## LiAgMgGeTe4 (I-4), gap: HSE06, wavelength: 248, thickness: 500
r2SCAN with independent particles and HSE06's gap, where absorption reaches 1 per μm results
remark: by direct transitions alone, 0.21 eV above the indirect gap
optical absorption edge taken at α = 1 μm⁻¹: 1.78 eV

## marcasite-type RuTe2 (Pnnm), temperature: 900, bands: hse06, carriers: electrons, doping: 19
r2SCAN's bands fitted to HSE06's (with spin-orbit coupling) results
input bandgap (HSE06+SOC): 0.97 eV